Simulation summary

Compound	Case	Functional	Remark	Energy relative to AcBbA BaAcB stacking [meV per unit cell]	Interlayer spacing between the facing atomic planes [Å]
a bilayer of α-In2Se3-type Al2Se3 (fourfold side down) on α-In2Se3-type Al2Se3 (fourfold side up) in AcBbA AcCbA stacking	sites lettered from the bottom, anions in capitals	rev-vdW-DF2	not checked against measurements; sensitive to the choice of valence shells	66.25	3.897
bilayer of α-In2Se3-type Ga2Te3 (fourfold side down) on α-In2Se3-type Ga2Te3 (fourfold side up) in AcBbA AcCbA stacking	stacking notation starts at the bottom, capitals mark anions	r2SCAN+rVV10	not checked against measurements; a layer's own planes slip at some shifts, so it may keep its form only by symmetry	87.21	4.324